Computed values

Calculations on ScNbNi14 (space group P4/mmm) with DFT-r2SCAN yield a net magnetization of 0.40 T and a P(EF) of -80 %.
With DFT-r2SCAN, we obtain for Hf4PdZn3 (space group P4/mmm) a net magnetization of 0.052 T and a P(EF) of 25 %.
Calculations on BaRhIrCu (space group R3m) with DFT-r2SCAN yield a net magnetization of 0.12 T and a P(EF) of -51 %.
Calculations on V2MoCo (space group P4/mmm) with DFT-r2SCAN yield a net magnetization of 0.28 T and a P(EF) of 55 %.